Calculated properties

Task: estimate the hybrid DFT (HSE06) result for Sb incorporated on the Hg sublattice (Sb_Hg) (site 1 of 3) in Hg3Cd3MgS7 (P1) (1 in 6).
Answer: substitution energy 2.00 eV

Task: estimate the DFT (PBEsol) result for neutral La on the In site (La_In) in B2 InLa (32-atom cell, In-rich) (remark: doubtful).
Answer: defect formation energy 2.35 eV

Task: estimate the r²SCAN+D3(BJ)-ATM result for the (101) scheelite-type VLuO4 surface (I41/a) (13.5 Å film).
Answer: ionization energy 6.36 eV

Q: What does DFT (r2SCAN) give for Sr incorporated on the Ca sublattice (Sr_Ca) in Zn3RuCa2 (R-3m) (1 in 8)?
A: The substitution energy is 0.57 eV.

Task: estimate the MACE-MPA-0+D3(BJ) (machine-learned potential) result for ordered MoSSe0.5Te0.5 (C2/m).
Answer: shear modulus (Hill average) 31.11 GPa, Young's modulus (Hill average) 78.43 GPa and Poisson's ratio (Hill average) 0.260

Task: estimate the DFT (PBEsol) result for a neutral interstitial Kr atom (Kr_i) in La2Pd6BSn (C2/m) (30-atom cell, from the pure elements).
Answer: defect formation energy 3.82 eV

Q: What does WC give for the (10-10) RuTa2N3 surface (P-62m) (17.7 Å film) (remark: doubtful: it includes the strain energy of another functional's geometry)?
A: The surface energy is 3.36 J/m2.

Task: estimate the HSE12s result for Hf substituting for Ta in TaW2Mo (P4/mmm) (1 in 8).
Answer: density of states within about 0.4 eV of the Fermi level 0.364 states/eV per atom

Q: What does rVV10 give for a neutral interstitial H atom (H_i) in NiMnCl6 (P-31m) (24-atom cell)?
A: The net spin moment of the cell is 16 μB and the largest spin moment on one atom is 3.474 μB.

Q: What does r²SCAN+D3(BJ)+SOC give for Sc6IrAg5 (Cmmm)?
A: The density of states within about 0.4 eV of the Fermi level is 0.719 states/eV per atom.

Task: estimate the hybrid DFT (HSE06) result for the (110) Al3Rh2Fe surface (P4/mmm) (8.3 Å film) (remark: doubtful).
Answer: work function 4.66 eV

Q: What does MS1 give for Pd6LaSb (P4/mmm)?
A: The density of states within about 0.4 eV of the Fermi level is 0.377 states/eV per atom.

Q: What does hybrid DFT (HSE06) give for O incorporated on the N sublattice (O_N) (next to 4 Sc and 2 Y) in ordered YSc2.5Al0.5N4 (C2/m) (1 in 16) (remark: doubtful: it includes the strain energy of another functional's geometry)?
A: The substitution energy is -2.99 eV.

Q: What does PBEsol+DMFT give for Al12Co (Im-3)?
A: The calculated band gap is 0.00 eV.

Task: estimate the hybrid DFT (HSE06) result for neutral Nb on the Rh site (Nb_Rh) in GaCoRhNb (I-4m2) (32-atom cell, from the pure elements) (remark: doubtful: it includes the strain energy of another functional's geometry).
Answer: defect formation energy 2.93 eV

Task: estimate the DFT (PBEsol) result for Sc incorporated on the Ti sublattice (Sc_Ti) (next to 7 Co and 7 Ti) in Co3Ti4 (R-3) (1 in 16).
Answer: density of states within about 0.4 eV of the Fermi level 1.153 states/eV per atom, spin polarisation near the Fermi level 6.68 %, net spin moment of the cell 4.673 μB and largest spin moment on one atom 0.496 μB